cubic strontium gallium tantalate in Fm-3m by PET-OMat-S (machine-learned potential) → isotropic shear modulus μ (Hill approximation) 86.68 GPa, VRH-averaged elastic modulus E 220.5 GPa, elastic tensor component C11 261.4 GPa, elastic tensor component C12 110.9 GPa, elastic tensor component C44 95.27 GPa, VRH Poisson's ratio 0.272